Computed values

Compound & Space group & Method & Remark & Electron effective mass m* [m_0] \\
\hline
BiSb3SSeTe4 & Cm & rVV10 & - & 0.30 \\
Pb$_{2}$MgGe$_{2}$S$_{5}$ & R3m, #160 & optB86b-vdW & doubtful: the gap is so narrow that the bands may be inverted & 0.27 \\
sodium tin arsenide NaSnAs & P6$_{3}$mc, #186 & r²SCAN+D3(BJ) & - & 0.26 \\
Li-Nb-Ir-In compound LiNbIrIn & F-43m, #216 & BLYP & - & 0.30 \\
Li-Sr-Bi compound Li$_{4}$SrBi$_{2}$ & R-3m, #166 & GGA-PBEsol & - & 0.32 \\
Al3GaS4Te2 & Cm & MS1 & - & 0.43 \\
yttrium silver sulfide YAgS$_{2}$ & P2/m, #10 & GGA-PBEsol & - & 0.57 \\
scandium indium sulfide ScInS$_{2}$ & R-3m, #166 & MS-PBEl & - & 0.81 \\